## TaNbN (space group Cm, monoclinic)
r²SCAN results
shortest distance from Ta to its first shell of neighbours: 2.140 Å
longest distance from Ta to its first shell of neighbours: 2.160 Å

## ordered Ta0.5Nb0.5C (space group Cm, monoclinic)
r²SCAN results
remark: doubtful: it includes the strain energy of another functional's geometry
formation energy: -0.7 eV per atom

## Nb2CS MAX phase
PBE results
remark: doubtful: it includes the strain energy of another functional's geometry
formation energy: -0.9 eV per atom

## KLaSn2O6 (space group P4/mmm, tetragonal), +1% equibiaxial strain in (110)
r2SCAN+rVV10 results
volume: 13 Å³ per atom

## TaSiC2 (space group P6_3mc, hexagonal)
PBEsol results
density: 7.948 g/cm³
mean distance to the nearest neighbour: 1.956 Å
lattice constant a: 3.191 Å
lattice constant c: 11.04 Å
mean distance from the Ta site to its 4 nearest neighbours: 2.070 Å

## PtSiCSn (space group P3m1, trigonal), P = 6 GPa
rev-vdW-DF2 results
density of states within about 0.2 eV of the Fermi level: 0.335 states/eV per atom

## α-lithium metaborate
PBEsol results
remark: doubtful
hole mass (harmonic mean over directions): 2.143 m_e

## hcp zirconium, -1.2% equibiaxial strain in (0001)
PBEsol results
lowest optical phonon at the zone centre (negative if imaginary): 63.82 cm⁻¹